Calculated properties

Formula & System & Theory & Remark & Shortest bond length Co-Si [Å] & Longest bond length Co-Si [Å] & Bond length Co-O (to the adsorbate) [Å] & Bond length Co-Mo (to the adsorbate) [Å] \\
\hline
clean CoSi2(111) with the surface stacking sequence Si/Co/Si & surface Co atom (bonded to 6 Si, and to O and Mo of the adsorbate; 0.5 Å below the adsorbate-free surface's top heavy atom; one of 2 alike) beside intact adsorbed MoO2Cl2, coverage 0.91 per nm² & r2SCAN+rVV10 & partly dissociated, with a bond stretched by over 18% & 2.32 & 2.40 & 1.98 & 2.64 \\